formula	system	theory	remark	result
N on O's site near the interface of amorphous SiO2 on amorphous InGaZnO4	2.5 Å into the amorphous InGaZnO4 from interface 1, at a site bonded to 1 Ga + 1 In + 1 Zn	DFT-r2SCAN	one site in one model; includes a wider rearrangement of the stack; not converged with the cell's size; the same calculation in HSE06 missed its lab check	effective correlation energy U (charge +1) -1.02 eV; effective correlation energy U (charge 0) 0.44 eV
wurtzite-structure ZnO(0001), hydroxylated, with a bridging OH density of 5.6 nm⁻²	reaction O-H* + O-ZnMe* → (O)2Zn* + CH4 (later ligand exchange; following O-H* + ZnMe2 → O-ZnMe* + CH4; the grafted Zn is bonded to one O and one OH of the surface), A_cell = 1.08 nm²	transition-state theory on HSE06-D3(BJ)//r2SCAN+rVV10	r2SCAN+rVV10 missed its lab check on barriers; may be largely strain; the polar slab has an unscreened field	log10 of the rate constant of crossing the barrier in s⁻¹ (100 °C) -9.0; log10 of the rate constant of crossing the barrier in s⁻¹ (200 °C) -4.6; log10 of the rate constant of crossing the barrier in s⁻¹ (300 °C) -1.7; log10 of the rate constant of crossing the barrier in s⁻¹ (400 °C) 0.3